Xe (space group P63/mmc), at 1.5 GPa / EV93 / reciprocal of the direction-averaged inverse hole effective mass 1.398 mₑ
CdHgZn2S4 (space group Ama2) / LDA+U (remark: doubtful: it includes the strain energy of another functional's geometry) / total-energy difference E − E(ordered I-4) 12.89 meV atom⁻¹
NaCl-type uranium antimonide / r2SCAN (remark: doubtful) / bulk modulus K 56 GPa [expt.: bulk modulus = 62 GPa (6-coordinated)]
Pb6CdSnSe8 (space group P2/m), -1% uniaxial strain along [100] / BEEF-vdW / mean atomic volume 30 A^3/atom